Simulation summary

Ag_i in amorphous Al₃O₃N (net charge 0, mean of the cells) was studied in r2SCAN (remark: a learned potential made the glass), where its Bader charge on the silver (Ag) atom before migration equals 0.01 e, its total spin moment at the initial state (IS) of the hop equals 1 μ_B, its dNN(Ag) in the initial state of migration equals 2.26 angstrom and its elastic strain energy of the glass network at the start of migration equals 2.33 eV.
Within r2SCAN, diffusion of interstitial Ag in ZrC (Fm3̄m, cubic) is found to have a net atomic charge of Ag from Bader analysis, lowest-energy state of -0.75 e, a μ(Ag) in the lowest-energy state of 0 μ_B, a relaxation volume in the lowest-energy state of 26.9 Å3, a shortest Ag-C distance in the lowest-energy state of 2.55 angstrom and a shortest Ag-Zr distance in the lowest-energy state of 2.58 angstrom.
Within r2SCAN, Ag_i in amorphous Al₂O₃ (charge state 0, ground-state site in each structural model, averaged over models) (remark: a learned potential made the glass) is found to have a net Bader charge of Ag of 0.11 e and a total spin moment of the cell of 1 μ_B.
Within r2SCAN, H-free amorphous silicon oxycarbide (9% C) with one extra Ag atom (net charge +1, mean of the cells) (remark: the glass is a bond-switching model) is found to have a Q_Bader(Ag) at the saddle point of the migration path of 0.82 e, a net spin moment at the transition state of migration of 0.0 μ_B, a nearest-neighbor distance of Ag at the transition state of migration of 2.42 angstrom and a network deformation energy of the glass in the activated state of the diffusion hop of 0.30 eV.